Computed values

TiTa2Si6 (space group C222, orthorhombic) by MACE-MPA-0 (machine-learned potential) => atomic volume 14.3 Å^3/atom
Cu2NBr (space group P3m1, trigonal), on the lattice of Ni2NBr by GGA-PBE => N(E) within ~0.2 eV of EF 1.004 states/eV per atom, mean Fermi velocity ⟨vF⟩ 2.195 10⁵ m/s, near-EF spin polarization -20.27 %, maximum spin magnetic moment on a single atom 0.193 Bohr magnetons
Zr2NbCN2 (space group P3m1, trigonal), at 6 GPa by GGA-PBE => total DOS at the Fermi energy 0.304 states/eV per atom
InLi (space group Fd-3m, cubic) by GGA-PBE (remark: without LO-TO splitting) => highest phonon wavenumber at q = 0 (without LO–TO splitting) 266 cm-1
Ge2Sb2Se2Te3 (space group Cm), -0.75% biaxial strain in the (100) plane by r²SCAN => strain energy 0.871 meV atom⁻¹, half-trace of the in-plane stress tensor (compression negative) -0.317 GPa
α-SnS by optB88-vdW (remark: doubtful: the k-points may have missed a band edge, or a crossing of bands) => computed VBM–CBM gap 0.98 eV; vs experimental value: band gap = 1.1 eV
zinc-blende CuCl (space group F-43m) by PBE+D3(BJ) => computed min. direct gap 0.598 eV; vs experimental value: band gap = 3.5 eV (direct)
portlandite (CaH2O2), -1.5% biaxial strain in the (0001) plane by GW (G0W0@LDA) => computed VBM–CBM gap 7.08 eV